Computed values

Formula & Space group & System & Method & Remark & Minimum Ni–As interatomic distance in charge state +2 [Å] & Minimum Ni–As interatomic distance in charge state +1 [Å] & Minimum Ni–As interatomic distance in charge state -1 [Å] \\
\hline
CuAu-ordered GaAlAs2 & P-4m2 & interstitial Ni, an ordered alloy & DD-RSH-CAM & this charge state isn't settled & 2.49 & 2.37 & 2.42 \\